Simulation summary

According to rev-vdW-DF2, atomic O on the TiN(100) surface (least tightly bound of 7 adsorbed O per cell (9.8 per nm²), on its energetically most favorable site, with the others kept on the surface) (remark: metastable, as a structure with a displaced host atom lies over 1 eV lower) has an O height above the topmost atoms of the clean surface of 2.05 Å, a r(O–nearest Ti) of 1.62 Å, a distance d_O–O to the nearest neighbouring O of the overlayer of 3.00 Å and a Bader charge on O of -0.68 e.

According to rev-vdW-DF2, O incorporated interstitially just under the mixed Ni–Si termination of NiSi(010) (axes b < a < c, O adlayer of 10.4 atoms/nm² (6 per cell), minimum-energy site at depth 2.15–4.3 Å for the most weakly bound atom, with the rest left on the surface) has an O height above the topmost atoms of the clean surface of -2.00 Å, a r(O–nearest Si) of 1.74 Å, a r(O–nearest Ni) of 1.92 Å, a distance d_O–O to the nearest neighbouring O of the overlayer of 3.42 Å and a Bader charge on O of -1.53 e.

At the rev-vdW-DF2 level, O incorporated interstitially just under the mixed Co–Si termination of CoSi₂(110) (oxygen overlayer of 9.9 atoms/nm² (8 per cell), most loosely bound atom at its most stable interstitial site 2.15–4.3 Å deep, others left adsorbed) shows an O height above the topmost atoms of the clean surface of -2.42 Å, a r(O–nearest Si) of 1.70 Å, a r(O–nearest Co) of 1.91 Å, a distance d_O–O to the nearest neighbouring O of the overlayer of 3.76 Å and a Bader charge on O of -1.55 e.